Simulation summary

According to r2SCAN, monoclinic BiK2F8 (C2/m, No. 12) has a shortest Bi–F distance of 1.99 angstrom, a closest F–F contact distance of 1.99 angstrom and a shortest K–F distance of 2.57 angstrom.